| Formula | Space group | System | Theory | Remark | Result |
|---|---|---|---|---|---|
| TiWCr2N2 | P4mm | - | DFT (LDA) | - | theoretical band gap 0.0 eV |
| NbAu2 (10-10) | P6/mmm | 4.0 Å thick film | DFT-PBEsol | - | work function 5.5 eV |
| AuAsTe | C2/m | - | DFT-PBEsol | - | density of states within about 0.2 eV of the Fermi level 0.279 states/eV per atom |
| huanzalaite (magnesium tungsten oxide) | - | sodium substituting for magnesium (NaMg), 1 in every 4 substituted | DFT-r2SCAN | - | lattice constant a 4.733 Å; lattice constant b 5.777 Å; lattice constant c 4.983 Å; mean distance from the doped site to its 6 nearest neighbours 2.245 Å; change in volume per atom 3.862 % |
| Sr2AgBi | Fm-3m | - | DFT-HSE06 | doubtful | theoretical widest gap near the Fermi level 0.295 eV; theoretical gap between filled and empty levels 0.295 eV |
| V3Ir5 | Amm2 | - | revTPSS | - | density of states within about 0.4 eV of the Fermi level 0.839 states/eV per atom |
| AgTlS | Pnma | neutral thallium self-interstitial (Tl(i)), 24-atom simulation cell | DFT-HSE06 | - | theoretical widest gap near the Fermi level 0.783 eV; theoretical gap between filled and empty levels 0.000 eV |
| Te2As2S | P-1 | nanosheet, 2 layers thick | mBEEF | - | electron affinity 5.2 eV |